Calculated properties

1. holmium nickel indium germanide Ho4Ni2InGe4 (space group C2/m): GGA-PBE (remark: 4f moments left out) total magnetic moment per atom 0.00 Bohr magnetons per atom
2. Cs2HgMnF6 (space group Fm-3m): r²SCAN+U total magnetic moment per atom 0.00 Bohr magnetons per atom
3. barium lead vanadium oxide Ba2PbV2O8 (space group R-3m): r²SCAN total magnetic moment per atom 0.00 Bohr magnetons per atom
4. Hf2TaVO6 (space group P-1): GGA-PBE total magnetic moment per atom 0.00 Bohr magnetons per atom
5. thallium lead cadmium telluride Tl2PbCdTe4 (space group I222): r²SCAN+rVV10 total magnetic moment per atom 0.00 Bohr magnetons per atom
6. Sr-Ag-Sn compound SrAg2Sn2 (space group P4/nmm): r²SCAN total magnetic moment per atom 0.00 Bohr magnetons per atom
7. TiSnF8 (space group Pmn21): r²SCAN+rVV10 total magnetic moment per atom 0.00 Bohr magnetons per atom
8. AgFeO2 (space group Pna21): GGA-PBE total magnetic moment per atom 0.00 Bohr magnetons per atom